Within r²SCAN, tetragonal ZrF4 is found to have a formation energy from the elements of -4.04 eV/atom. As measured, ZrF4 (C2/c) has a formation enthalpy of -445 kcal/mol, or -3.86 eV/atom (single crystal, 298 K).